Task: estimate the DFT (r2SCAN) result for a dilute S solute in WFeB (Pnma) (remark: it replaces B; with a chemical potential of -0.95 eV for the replaced atom).
Answer: solution energy relative to the elemental solute 1.01 eV

Task: estimate the DFT (r2SCAN) result for a (111)-oriented surface of spinel nickel cobalt sulfide (terminated by half a layer of Co over S).
Answer: γ_surf 1.24 J m-2

Task: estimate the r2SCAN with HSE06 band edges result for Ni at the Ge position in Ge2ON2 (Cmc21).
Answer: emission FWHM at 300 K for electron capture in charge state 0 0.50 eV

Q: What does r2SCAN+rVV10 give for a (101)-oriented surface of bismuth selenobromide (BiSeBr) (Pnma) (terminated by Br over Br and Bi, from the bulk band edges)?
A: The conduction band minimum below the vacuum level is 4.43 eV.

Q: What does hybrid DFT (HSE06) give for antisite Ca on the Mo sublattice in scheelite-type calcium molybdate (I41/a)?
A: The ε(0/+) − Ev is 2.00 eV, the Ec − ε(0/+) is 3.06 eV, the ε(−/0) − Ev is 2.21 eV, the Ec − ε(−/0) is 2.85 eV, the ε(2−/−) − Ev is 2.66 eV and the Ec − ε(2−/−) is 2.40 eV.

Q: What does PBE0 give for a Si–H defect pair (Si_Zr–H_i) in m-zirconia?
A: The association energy ((Si_Zr-H_i) (q = +1) from Si_Zr (q = 0) + H_i (q = +1), > 0 is attractive) is 0.76 eV and the association energy ((Si_Zr-H_i) (q = -1) from Si_Zr (q = 0) + H_i (q = -1), > 0 is attractive) is 1.75 eV.

Task: estimate the CCSD(T) embedded in RPA+ result for diffusion of interstitial Zn in bixbyite yttrium oxide (charge state 0) (remark: In r2SCAN a form with the displaced host atom further from the guest, or the host further rearranged, lies up to 0.4 eV below the lowest compact form; this method missed its lab check).
Answer: barrier to long-range migration in 3D 0.29 eV

Task: estimate the hybrid DFT (HSE06) result for a (001)-oriented surface of AgCrHfS4 (Imma) (terminated by Ag over Cr2S4, from the bulk band edges).
Answer: conduction band minimum below the vacuum level 4.43 eV

Task: estimate the hybrid DFT (HSE06) result for an Al–In defect pair (Al_Ga–In_Ga) in monoclinic gallium oxide.
Answer: total magnetisation (charge state 0) 0 μ_B

Task: estimate the r2SCAN with HSE06 band edges result for antisite P on the Al sublattice in GaAl2P3 (Cc) (lattice site 4a (0.5 0.08 0.5), growth environment most favourable for its incorporation).
Answer: E_form (EF at midgap) 1.65 eV

Task: estimate the DFT (r2SCAN) result for a (010)-oriented surface of Ti3VC4 (Cmmm) (terminated by TiVC2 over Ti2C2 and, on the other side, terminated by Ti2C2 over TiVC2).
Answer: average surface energy of the two slab faces 1.63 J m-2 and average isotropic surface stress (positive = tensile) 3.7 N/m

Q: What does hybrid DFT (HSE06) give for a random alloy of In0.75Ga0.25Se (P-6m2)?
A: The computed band gap including spin-orbit coupling is 1.27 eV and the computed band-gap bowing is 0.20 eV.